[r²SCAN+rVV10] layered hexagonal (held flat) AlN with Li on 16.7% of the cation sites and Ta on 16.7% of the cation sites, stress-free, one quasi-random Al32Li8Ta8N48 cell (remark: not checked against measurements): a lattice parameter = 3.361 Å, c-axis lattice parameter = 4.258 Å
[DFT-LDA] BaTiO3 (perovskite, 8 f.u. cell, 1 Zn in place of Ba), stress-free, space group P4mm, pseudocubic axes a ≤ b ≤ c (remark: not checked against measurements): unit cell parameter a = 3.911 Å, b lattice parameter = 3.911 Å, c-axis lattice constant = 4.026 Å, V_f.u. = 61.58 Å3, mean octahedron–anion–octahedron bond angle = 172.0 degrees
[DFT (PBEsol)] polar Pca2₁ phase of HfO2 with 3.12 cat.% La and 3.12 cat.% P, stress-free, one quasi-random Hf30LaPO64 cell (remark: not checked against measurements): a lattice parameter = 5.248 Å, unit-cell parameter b = 5.033 Å, c-axis lattice parameter = 5.080 Å
[r²SCAN+rVV10] rutile TiO2 supercell (16 formula units) containing 1 interstitial H plus 1 Gd substituting for Ti, lowest arrangement found, stress-free, space group P1, the ideal rutile cell's axes a ≤ b (remark: not checked against measurements; the rutile cell can't hold a distortion that may lower it): unit cell parameter a = 4.585 Å, b lattice parameter = 4.660 Å, c-axis lattice constant = 2.998 Å, V_f.u. = 32.02 Å3, largest absolute difference between a cell angle and 90° = 0.9 degrees
[r²SCAN+rVV10] rock salt GaN with Mg on 12.5% of the cation sites and Sn on 12.5% of the cation sites, stress-free, one quasi-random Ga36Mg6Sn6N48 cell (remark: not checked against measurements): a lattice parameter = 4.277 Å
[r2SCAN meta-GGA] Ca/Ti co-substituted AlN in the layered hexagonal phase, kept flat, with cation-site fractions of 16.7% and 16.7%, respectively, clamped to the wurtzite phase's (0001) plane at +3% biaxial strain, one quasi-random Al32Ca8Ti8N48 cell (remark: not checked against measurements): a lattice parameter = 3.352 Å, c-axis lattice parameter = 4.424 Å
[r2SCAN meta-GGA] Ga-Gd codoped zincblende AlN with 8.33% and 8.33% of the cations replaced, respectively, stress-free, one quasi-random Al40Ga4Gd4N48 cell (remark: not checked against measurements): a lattice parameter = 4.460 Å
[DFT (PBEsol)] polar Pca2₁ phase of Hf0.5Zr0.5O2 with 6.25 cat.% Y and 3.12 cat.% W, stress-free, one quasi-random Zr15Hf14Y2WO64 cell (remark: not checked against measurements): a lattice parameter = 5.253 Å, unit-cell parameter b = 5.049 Å, c-axis lattice parameter = 5.071 Å